According to HSE06@PBE, the wurtzite zinc sulfide (10-10) surface (space group P63mc) (9.8 Å slab) has a calculated electronic band gap of 3.52 eV. In experiments on bulk ZnS (2H, P63mc), the band gap is 3.91 eV (2 K, gap at Gamma).

At the HSE06@PBE level, a sheet of monoclinic BiSbTe3 (space group P2/m) (2-layer-thick film) shows a calculated electronic band gap of 0.84 eV.

According to PBE, Ru2GeSi (space group P21) has a bulk modulus B of 188 GPa.

At the r2SCAN level, chalcopyrite copper gallium diselenide shows an a-axis length of 5.611 Å, a unit cell dimension c of 11.10 Å, a crystal density of 5.537 g/cm3, a mean distance to the closest neighbouring atom of 2.415 Å and a minimum nearest-neighbour distance of 2.409 Å. In the lab, it shows a = 5.59, c = 10.974 Å (chalcopyrite) and a density of 5.56 g/cm³ (chalcopyrite).

According to PBEsol, the point defect V(O)× (3-fold site) in rhombohedral ordered In0.5Al1.5O3 (space group R3) (40-atom host supercell, chemical potentials taken from the elemental phases) (remark: doubtful: it includes the strain energy of another functional's geometry) has an E_f of 6.22 eV.

According to PBEsol, a neutral Li vacancy (next to 4 Li and 4 Rh) in Li2RhGa (space group F-43m) (32-atom cell) has an average outward breathing displacement of the defect's nearest neighbours of -0.107 Å and a maximum host-atom displacement of 0.121 Å.

According to SevenNet-l3i5 (machine-learned potential), MgCd2O3 (space group Cm) has a volume of 15.4 Å^3/atom.

At the PBEsol level, the trigonal magnesium plumbide (10-10) surface (space group P-3m1) (14.7 Å slab) shows a DOS within ~0.2 eV of E_F of 0.486 states/eV per atom.